According to ωB97M-V/SMD//B3LYP-D4, the bond-cleaving attack of HF, accompanied by AcOH, on the Si–N bond of the Si3N4 cluster model Si(NH₂)₂(OH)-NHSiH₃ in water (associative mechanism, 3 additional explicit waters, preformed etchant complex at 1 mol/L) (remark: this method missed its lab check) has a ΔG_IM4 relative to the sum of the isolated reactants (adduct, T = 25 °C) of -72.3 kJ mol⁻¹, a G(TS5) − G(separated reactants) at 25 °C for the step with 2 H transfers of -46.5 kJ mol⁻¹, a G(fifth intermediate, adduct) − G(separated reactants) at 25 °C of -89.7 kJ mol⁻¹, a Gibbs energy ΔG of transition state 6 (silicon–nitrogen bond cleavage) at 25 °C referenced to the reactants at infinite separation of -75.5 kJ mol⁻¹ and a Gibbs free energy of the product complex relative to the separated reactants at 25 °C of -109.3 kJ mol⁻¹.
At the ωB97M-V/SMD//B3LYP-D4 level, the HF-mediated cleavage, with H₃PO₄, of the Si–N bond in the SiO_xN_y cluster Si(OSiH₃)(NH₂)₂–NHSiH₃ in aqueous solution (associative mechanism, 3 additional explicit waters, preformed etchant complex at 1 mol/L) (remark: this method missed its lab check) shows a ΔG_IM4 relative to the sum of the isolated reactants (adduct, T = 25 °C) of -107.1 kJ mol⁻¹, a Gibbs energy change from the separated reactants to the fifth transition state (Si–N bond rupture) at 25 °C of -76.2 kJ mol⁻¹ and a Gibbs free energy of the product complex relative to the separated reactants at 25 °C of -87.8 kJ mol⁻¹.
At the ωB97M-V/C-PCM//B3LYP-D4 level, the aqueous reaction Si(NH₂)(OH)₂-NH₂ + OH⁻ (Si–N scission, SiN_x cluster model) (with 3 extra explicit water molecules and 1 M etchant, via an associative route) (remark: this method missed its lab check) shows a ΔG_IM4 relative to the sum of the isolated reactants (adduct, T = 25 °C) of 12.6 kJ mol⁻¹ and a ΔG(TS4) vs. separated reactants (Si–N cleavage, 25 °C) of 10.4 kJ mol⁻¹.
According to ωB97M-V/SMD//B3LYP-D4, Ge-N bond breaking by aqueous H₃PO₄ etchant on surface-oxidized Ge nitride (surface cluster model GeF₃-NHGe(OH)₃) (with 3 extra explicit water molecules and 1 M etchant, via an associative route) (remark: this method missed its lab check) has a ΔG_IM4 relative to the sum of the isolated reactants (adduct, T = 25 °C) of -74.2 kJ mol⁻¹, a Gibbs energy change from the separated reactants to the fifth transition state (Ge–N bond rupture) at 25 °C of -13.0 kJ mol⁻¹ and a Gibbs free energy of the product complex relative to the separated reactants at 25 °C of -49.6 kJ mol⁻¹.
According to PBE0-D3(BJ)/SMD//B3LYP-D4, Si(OSiH₃)F₂–OSiH₃ + H₃O⁺(aq) (Si–O acid hydrolysis, SiO₂ cluster model) (1 extra explicit H2O, 1 M etchant, associative mechanism) (remark: this method missed its lab check; with so few waters the separated reactants lie too high, so the etchant seems too reactive) has a ΔG_IM4 relative to the sum of the isolated reactants (adduct, T = 25 °C) of 91.8 kJ mol⁻¹, a G(fifth intermediate, adduct) − G(separated reactants) at 25 °C of 90.8 kJ mol⁻¹, a ΔG(TS4) vs. separated reactants (Si–O cleavage, 25 °C) of 92.2 kJ mol⁻¹ and a Gibbs free energy of the product complex relative to the separated reactants at 25 °C of 59.8 kJ mol⁻¹.
At the LC-ωPBE-D3(BJ)/SMD//B3LYP-D4 level, hydrolysis of the Si–N bond in the silicon nitride cluster model Si(NHSiH₃)(NH₂)₂-NHSiH₃ by water in aqueous solution (pure water, 3 explicit water molecules added, via the associative pathway) (remark: this method missed its lab check) shows a ΔG_IM4 relative to the sum of the isolated reactants (adduct, T = 25 °C) of 5.1 kJ mol⁻¹ and a G(fifth intermediate, adduct) − G(separated reactants) at 25 °C of 10.0 kJ mol⁻¹.